Computed values

| compound | space group | case | theory | remark | result |
|---|---|---|---|---|---|
| orthorhombic GaSCl | Amm2 | (001) in-plane biaxial strain of +1.5% | HSE06+D3 | - | V/N 28.9 Å3/atom |
| hexagonal Hf<sub>3</sub>Zr<sub>3</sub>AgSb<sub>2</sub> | P-62m | - | r²SCAN | - | calculated band gap 0.00 eV |
| PtTeSe | P-3m1 | - | LDA | doubtful: it includes the strain energy of another functional's geometry | heat of formation -0.28 eV per atom |
| trigonal Ca<sub>2</sub>CN<sub>2</sub>H<sub>2</sub> | P-3m1 | - | HSE06 | - | calculated band gap 4.06 eV |